Calculated properties

At the HSE06 level, Al at the Co position in CeCo₃B₂ in P6/mmm, #191 (1 out of 18) shows a density of states within about 0.4 eV of the Fermi level of 0.338 states/eV per atom. At the HSE06 level, a neutral Sn antisite on the Se site (site 4 of 6) in a sheet of TiSnSSe₃ (relative to the pure elements, supercell of 36 atoms) (remark: doubtful: it includes the strain energy of another functional's geometry) shows a defect formation energy of 1.33 eV. According to DD-RSH-CAM, Rb at the K position (8-fold site) in K₂As₃ in Fmmm, #69 (1 out of 12) has a calculated widest gap near the Fermi level of 1.259 eV and a calculated gap between filled and empty levels of 1.259 eV. According to PBEsol, Pd(311) surface in Fm-3m, #225 (thickness t = 5.8 Å) has a density of states within about 0.2 eV of the Fermi level of 2.127 states/eV per atom.